[PBEsol] CaCuF6 (C2/m) (remark: doubtful): spin polarisation near the Fermi level = 32.67 %
[r²SCAN] TaFePt2 (No. 139), spins up-up-down: spin polarisation near the Fermi level = -20.14 %, largest spin moment on one atom = 2.820 μB
[r²SCAN] AgCeCu2 (No. 194) (remark: doubtful): spin polarisation near the Fermi level = 65.05 %
[AM05] Ni2Cu3 (No. 71), +2% biaxial strain in the (100) plane, other dimensions held (remark: doubtful): spin polarisation near the Fermi level = -27.75 %
[r2SCAN+rVV10] Fe3Ni4 (No. 146): spin polarisation near the Fermi level = -66.64 %, largest spin moment on one atom = 3.021 μB
[r²SCAN] Pb3FeNb2O9 (No. 164), on the lattice of Ba3FeNb2O9: spin polarisation near the Fermi level = -84.63 %, largest spin moment on one atom = 3.694 μB
[LDA] HfCoPdIn (No. 215): spin polarisation near the Fermi level = -9.88 %, magnetocrystalline anisotropy (positive for an easy axis) = 0.000 meV/atom, magnetocrystalline anisotropy per volume (positive for an easy axis) = 0.000 MJ/m³, orbital moment of the most magnetic element = 0.054 μB
[PBEsol] Heusler NbCo2Al, at 4 GPa (remark: doubtful): spin polarisation near the Fermi level = 31.86 %
[r²SCAN] Zn3CuO4 (No. 215): spin polarisation near the Fermi level = -99.70 %, largest spin moment on one atom = 0.584 μB
[r2SCAN-L] Ti2WPt3 (No. 156), at 12 GPa: spin polarisation near the Fermi level = -3.52 %, largest spin moment on one atom = 0.396 μB
[PBEsol] RhCo3Ni2Ga6 (No. 139), -1.5% biaxial strain in the (110) plane: spin polarisation near the Fermi level = -0.17 %, largest spin moment on one atom = 0.303 μB, energy relative to the unstrained cell = 1.574 meV/atom, mean in-plane stress, positive in tension = -0.498 GPa
[r²SCAN] Magnéli phase V9O17, +1.5% biaxial strain in the (001) plane, other dimensions held: spin polarisation near the Fermi level = 99.88 %, mean in-plane stress, positive in tension = 7.044 GPa